Computed values

orthorhombic Pd2Ge (Pnma) was studied in r2SCAN meta-GGA, where its volume equals 15.1 Å³ per atom.
Within Boltzmann equation in r2SCAN+rVV10, with C's mass set to 36, Er2CTe (P63/mmc) (temperature: 300, mass of: C, mass: 36.0) (remark: without scattering by electrons; metallic, and in good metals electrons carry most of the heat; the lattice part leaves out scattering by electrons, so may be too high) is found to have a lattice thermal conductivity along b at 300 K by the Boltzmann equation in r2SCAN, with one element's mass changed of 4.82 W/(m K) and a lattice thermal conductivity along c at 300 K by the Boltzmann equation in r2SCAN, with one element's mass changed of 4.80 W/(m K).
MoSi2-type OsAl2 was studied in r2SCAN meta-GGA, where its volume equals 13.8 Å³ per atom.
Within r2SCAN meta-GGA, cubic Tm3InN (Pm-3m) (remark: 4f moments left out) is found to have a net magnetic moment of 0.00 μB per atom.
Within the Bethe-Salpeter equation (on r2SCAN's bands, from G0W0's gap), Ba3Ga4O9 (P-1) is found to have a theoretical photon energy of the first bright exciton (counted from G0W0's gap) of 5.13 eV.
The (20-21) surface plane of hexagonal BaAu5 (P6/mmm) (different surface termination) was studied in r2SCAN+rVV10, where its surface energy equals 1.00 J/m².
Within r2SCAN meta-GGA, B2 ruthenium monoaluminide (Pm-3m) is found to have a phonon-limited resistivity at 300 K along the best direction in r2SCAN, with any correction for spin-orbit coupling of 6.77 μΩ cm.
Within r2SCAN meta-GGA, MnFe6Si (Cmmm) is found to have a volume of 11.6 Å³ per atom.
Within r2SCAN meta-GGA, the (11-20) surface plane of rhombohedral ordered ZnTe0.25Se0.75 (R3m) is found to have a surface energy of 0.35 J/m².
Within r2SCAN meta-GGA, orthorhombic Y2Ni3 (Cmce) is found to have a bulk modulus of 106 GPa.
Within r2SCAN meta-GGA, the (10-12) surface plane of hexagonal SrAuAs (P6_3/mmc) is found to have a surface energy of 0.70 J/m².
Within r2SCAN+rVV10, Ti2Sn3 (Cmce) is found to have a bulk modulus of 99 GPa.
Within HSE06+D3, trigonal GeIBr (P-3m1) is found to have a net magnetic moment of 0.00 μB per atom.
Within HSE06 hybrid DFT, orthorhombic PtSnO4 (Cmmm) is found to have a theoretical band gap of 1.49 eV.
Within r2SCAN meta-GGA, La4Co2Sn5 (C2/m) is found to have a largest atomic moment of 1.67 μB, a magnetisation of 0.00 T, a size of the spin polarisation at Fermi level of 0.00 % and a lead of parallel spins over the best other order of -12 meV per magnetic atom.
Within DD-r2SCANH with spin-orbit coupling, cubic ordered MgTe0.75S0.25 (P-43m) is found to have a theoretical band gap of 3.39 eV.
cubic Cs2HgTe (Fm-3m) was studied in HSE06 hybrid DFT, where its theoretical band gap equals 2.44 eV.
Within r2SCAN meta-GGA, orthorhombic silver indium disulfide (AgInS2) (Pna2_1) is found to have a shear modulus of 15 GPa and a Young's modulus of 41 GPa.
Within r2SCAN meta-GGA, monoclinic Ca2FeNbO6 (P2_1/c) is found to have a bulk modulus of 174 GPa.
ZnGaPS (R3m) was studied in optB86b-vdW, where its net magnetic moment equals 0.00 μB per atom.
orthorhombic Nd2Ni2Ga (Immm) was studied in r2SCAN meta-GGA, where its volume equals 19.6 Å³ per atom.
The (111) surface plane of monoclinic Zn2Te3O8 (C2/c) was studied in r2SCAN meta-GGA, where its ionization potential equals 6.53 eV.
Within r2SCAN meta-GGA, orthorhombic Ga2SnO4 (Ama2) is found to have a formation energy of -1.82 eV per atom.
orthorhombic Be2PN3 (Cmc2_1) was studied in an optimally tuned hybrid, where its theoretical band gap equals 7.23 eV.